Q: What does DFT-LDA give for perovskite SrTiO3 with 1 Ga for Ti and 1 Ta for Ti in 4 formula units (lowest arrangement found, stress-free, space group P4/m, pseudocubic axes a ≤ b ≤ c, single domain at 0 K and fixed strain) (remark: the same calculation in r2SCAN+rVV10 missed its lab check; functionals disagree on whether it's polar; omits the quantum motion that keeps real SrTiO3 non-polar)?
A: The ΔD/(ε0 ΔE) along b between E = ±1 MV/cm is 67.0, the induced dielectric polarization P_ind (E ∥ b, 1 MV/cm) is 5.84 μC cm⁻² and the stored energy density at 1 MV/cm along the b axis is 2.85 J/cm³.

Q: What does HSE06 on r²SCAN+rVV10 geometries give for Mg and Ta co-doped wurtzite AlN (16.7% and 8.33% of cation sites, respectively) ((0001) epitaxial film, -1% biaxial strain, alloy modeled by one Al₃₆Mg₈Ta₄N₄₈ SQS, polarization reversal of 48 formula units along the lowest path found without constraints)?
A: The computed electronic band gap (at the transition state) is 3.00 eV.

Task: estimate the r²SCAN-D4//PBE0-D3(BJ) result for the gas-phase reaction SiHMe3 + H2O → SiHMe2(OH) + CH4 (remark: not checked against measurements; the barrier from the reactants' complex may be much higher).
Answer: apparent enthalpy barrier of the single step at 298 K, relative to infinitely separated reactants 175.6 kJ mol⁻¹

Q: What does rev-vdW-DF2 on r²SCAN+rVV10 geometries give for one H2 molecule in a-SiOCN containing 11 at.% H (Si₄₀O₄₀N₁₈C₁₀H₁₄ cell) (remark: not checked against measurements; the glass is a bond-switching model; in some cells the top is approximate, as no saddle converged, or one of the path's saddles is unconfirmed, so the barrier may be too low)?
A: The median permeation barrier over 5 cells (highest point on the lowest-barrier path through the glass, relative to the free gas) is 0.29 eV and the median diffusion barrier over 5 cells (highest point on the lowest-barrier path through the glass, relative to the lowest-energy site) is 0.45 eV.

Task: estimate the r²SCAN molecular dynamics result for one impact of a neutral 14.3 eV Xe atom on Pt(111) without adsorbates (θi = 45° from the normal, impact parameters b1 = 1.53 Å and b2 = 1.54 Å (both top-layer Pt), Ts = 0 K, depth = 0 at the topmost host atom, negative above) (remark: one trajectory, not a mean).
Answer: E_kin of the projectile at 1.3 fs 14.36 eV, E_kin of the projectile at 16.5 fs 14.40 eV, E_kin of the projectile at 30.6 fs 14.42 eV, E_kin of the projectile at 44.8 fs 14.32 eV, E_kin of the projectile at 59 fs 13.92 eV and E_kin of the projectile at 73.6 fs 12.17 eV

Task: estimate the r²SCAN+rVV10 result for a single Cu adatom on bare rutile TiO2(110) (remark: this method missed its lab check on metal adatoms; may depend on the cell and k-mesh; depends on the slab's thickness).
Answer: Ead, free-atom reference (negative for exothermic adsorption) -2.102 eV

Task: estimate the r²SCAN+rVV10//rev-vdW-DF2 result for the elementary step BH₂N(CH₃)₂* + * → BHN(CH₃)₂* + H* on Mo(110) (remark: not checked against measurements).
Answer: reaction energy with each species adsorbed separately -0.03 eV

Q: What does optB88-vdW//rev-vdW-DF2 give for the reaction Rh(cod)Cp(g) + 13 O2(g) → Rh(s) + 13 CO2(g) + 17/2 H2(g) (cod: 1,5-cyclooctadiene) (remark: this method missed its lab check, putting depositions too far uphill)?
A: The reaction energy (electronic) is -51.60 eV, the reaction free energy at 200 °C with each gas at 1 bar is -56.98 eV, the reaction free energy at 300 °C with each gas at 1 bar is -57.86 eV and the reaction free energy at 400 °C with each gas at 1 bar is -58.76 eV.